Computed values

DFT (r2SCAN) gives Sc4N2S3 (C2/m) an E_f of -2.15 eV per atom.
DFT (r2SCAN) gives Ni7Ti2O11 (C2/m) an E_f of -1.78 eV per atom.
DFT (PBE) gives BNNiSc (P4/nmm) an E_f of -1.09 eV per atom.
r²SCAN+rVV10 gives SnMo2O8 (P-3m1) an E_f of -1.99 eV per atom.